Computed values

[r2SCAN] (11-20)-oriented IrCo2Pt surface in R-3m, #166, 5.3 Å thick: net spin moment = 1.38 Bohr magnetons per atom
[r2SCAN+SOC] (001)-oriented Ti2Se surface in C2/m, #12, 9.1 Å thick: E_vac − E_F = 3.43 eV